[RPBE//rev-vdW-DF2] PH3(ads) on Rh(211) (remark: the same calculation in rev-vdW-DF2 missed its lab check): E_ads (negative if bound) = -1.17 eV
[HSE06-D3//r²SCAN+rVV10] HCl/Si(111):CH3, with each top-layer Si bonded to a single CH3, molecular adsorption, coverage 0.87 nm⁻² (remark: not checked against measurements): adsorption energy E_ads (negative = exothermic) = -0.15 eV
[HSE06-D3//r²SCAN+rVV10] atomic Cl adsorbed on α-cristobalite SiO2(101) with 4.9 Si-H per nm², coverage of 0.61 nm⁻² (remark: not checked against measurements; at best metastable, as a reacted form is lower in r2SCAN+rVV10): adsorption energy E_ads (negative = exothermic) = -0.56 eV, adsorption energy relative to ½ Cl2 = 0.75 eV
[RPA@PBEsol//r²SCAN+rVV10] N atom adsorbed on the clean Ru(0001) surface, coverage of 0.99 nm⁻²: adsorption energy E_ads (negative = exothermic) = -5.63 eV
[RPBE-D3//r²SCAN+rVV10] O2 on bare alpha-MoO3(010), molecular adsorption, coverage 0.77 nm⁻² (remark: not checked against measurements): adsorption energy E_ads (negative = exothermic) = -0.06 eV
[rev-vdW-DF2//r²SCAN+rVV10] Pt(MeCp)Me3 adsorbed on a free monolayer of MoS2, with one top S in 16 missing, molecular adsorption, coverage 0.72 nm⁻² (remark: not checked against measurements; a bond of the surface opens): adsorption energy E_ads (negative = exothermic) = -0.62 eV
[r²SCAN+rVV10//rev-vdW-DF2] adsorbed CH3OH on Co/Si-terminated CoSi(100) (remark: the same calculation in rev-vdW-DF2 missed its lab check; the slab's lower magnetic state isn't used): E_ads (negative if bound) = -0.99 eV, formation energy taking CH4(g), H2O(g) and H2(g) as reference states = 0.28 eV
[ωB97M-V//r²SCAN+rVV10] W(CO)6 adsorbed on the clean β-Ga2O3(010) surface, molecular adsorption, coverage 0.73 nm⁻² (remark: not checked against measurements; the surface is metastable, as it has a lower form): adsorption energy E_ads (negative = exothermic) = -1.79 eV